r²SCAN+SOC gives the (110) face of orthorhombic V3GaC in Cmcm, orthorhombic (11.3 Å film) a mean density of states in a window of roughly ±0.2 eV centred on EF of 0.648 states/eV per atom.

DFT (r2SCAN) predicts that MgScAlO4 in Imma has a lattice parameter along the a axis of 5.873 Å, a b of 6.002 Å and a length of lattice vector c of 8.346 Å.

DFT (PBEsol) gives Mn substituting for Fe in Sc2Fe3Ir in R-3m (1 in 12) a lattice parameter along the a axis of 4.847 Å, a length of lattice vector c of 12.56 Å, an average of the 6 shortest interatomic distances from the doping site of 2.448 Å and a relative change in mean atomic volume of 0.046 %.

r²SCAN-L predicts that a neutral Ta-on-Mo antisite (8-fold site) in Ta3WMo4 in P4/mmm (32-atom cell, from the pure elements) (remark: doubtful: it includes the strain energy of another functional's geometry) has a formation enthalpy of 0.5 eV.

hybrid DFT (HSE06) predicts that Sn_In in trigonal CsPbInCl6 in P312, trigonal (25% Sn) has a lattice parameter along the a axis of 7.239 Å, a length of lattice vector c of 7.548 Å, an average of the 6 shortest interatomic distances from the doping site of 2.631 Å and a relative change in mean atomic volume of 0.692 %.

MACE-MPA-0 (machine-learned potential) predicts that tetragonal Zr6PtPd in I4/mmm, tetragonal has an average volume per atom of 21 Å^3/atom.

DFT (r2SCAN) predicts that Fe_Pd (next to 8 Pd, 2 W and 2 Zn) in tetragonal WPd6Zn in P4/mmm, tetragonal (1 in 24) has a mean density of states in a window of roughly ±0.4 eV centred on EF of 0.435 states/eV per atom, a near-EF spin polarization of -26.05 %, a M_tot per cell of 0.795 Bohr magnetons and a largest local magnetic moment (spin contribution) of 2.932 Bohr magnetons.

DFT (r2SCAN) predicts that Pb_Ge (next to 1 Al and 3 Ge) in trigonal AlGeP in P3m1, trigonal (1 in 8) has a substitution energy of 1.2 eV.

DFT (PBEsol) predicts that neutral Hg_Cu in tetragonal AgCuHgSnTe4 in I-4, tetragonal (32-atom cell, from the pure elements) (remark: doubtful) has a formation enthalpy of 0.2 eV.

SevenNet-l3i5 (machine-learned potential) predicts that monoclinic Fe8NiGa3 in C2, monoclinic (far pair) (remark: doubtful: the cells may differ in a second way, such as a distortion that only some of them made, so their differences needn't come from the stated change) has an energy change ΔE on forming the pair from isolated defects of 0.015 eV.

DFT (r2SCAN) predicts that Cd substituting for Au in Au4Cu4Ge in I4/mmm (1 in 12) has a mean density of states in a window of roughly ±0.4 eV centred on EF of 0.278 states/eV per atom.

r²SCAN+D3(BJ)-ATM gives the (110) face of orthorhombic Sn2OFBr in Cmme, orthorhombic (10.3 Å film) an E_surf of 0.3 J m⁻².

HSE06+D3 predicts that a sheet of HfZrS2Se2 in P21/m (4 layers) (remark: doubtful: the k-points may have missed a band edge, or a crossing of bands) has a CBM depth below vacuum of 5.0 eV.

DFT (r2SCAN) gives Sn substituting for Cd in zinc-blende CdSe in F-43m (1 in 16) a substitution energy of 1.5 eV.

DFT (PBEsol) gives Sb_Sn in rhombohedral SrIrZnSn in R3m, rhombohedral (1 in 8) a mean density of states in a window of roughly ±0.4 eV centred on EF of 0.443 states/eV per atom.

DFT (PBEsol) gives tetragonal SrCaB4C4 in I422, tetragonal an effective mass of electrons of 0.71 m_e.

DFT (PBEsol) predicts that trigonal Ge5Si in P31m, trigonal has an elastic constant C33 of 167.3 GPa, an elastic constant C44 of 40.13 GPa, a νH of 0.222 and an empirical Vickers hardness estimate of 7.448 GPa.

HISS gives the (010) face of orthorhombic Sc3Cu in Immm, orthorhombic (7.1 Å film) a calculated E_gap of 0.0 eV.

DFT-LDA predicts that a neutral Sc vacancy in ScPt5P in P4/mmm (28-atom cell, from the pure elements) (remark: doubtful: it includes the strain energy of another functional's geometry) has a formation enthalpy of 5.8 eV.

hybrid DFT (HSE06) predicts that monoclinic Ag3Al in C2/c, monoclinic has a mean density of states in a window of roughly ±0.4 eV centred on EF of 0.247 states/eV per atom.

M11 gives Sn_S in tetragonal platinum(II) sulfide in P4_2/m, tetragonal (1 in 16) a calculated largest Eg near the Fermi energy of 5.333 eV and a calculated occupied-unoccupied gap of 5.333 eV. As measured, undoped PtS (tetragonal, B17, P42/mmc) has an optical gap of 0.8 eV (polycrystal).

DFT (r2SCAN) predicts that neutral V_Sr in tetragonal lithium strontium orthosilicate in I-42m, tetragonal (32-atom cell) has a M_tot per cell of 1.999 Bohr magnetons and a largest local magnetic moment (spin contribution) of 0.229 Bohr magnetons.

PET-OMat-S (machine-learned potential) predicts that Mn_Si in chalcopyrite zinc silicon phosphide (1 in 10) has a substitution energy of 1.3 eV.

r²SCAN+rVV10 predicts that Mo3SnS6Se2 in P3m1 has a mean density of states in a window of roughly ±0.4 eV centred on EF of 0.058 states/eV per atom.